{"compound": "clean GaAs(110)", "system": "Si atom (in Cl2HSi; bonded to H and 2 Cl, and to As of the surface) of reacted SiHCl3 (split into Cl2HSi (on As) and Cl (on Ga)), adsorbed at an areal density of 0.74/nm²", "method": "r2SCAN+rVV10", "remark": "other products may be lower", "bond length Si-H [Å]": 1.48, "shortest bond length Si-Cl [Å]": 2.03, "longest bond length Si-Cl [Å]": 2.07, "bond length Si-As (to the surface) [Å]": 2.32, "height above the adsorbate-free surface's top heavy atom [Å]": 1.3}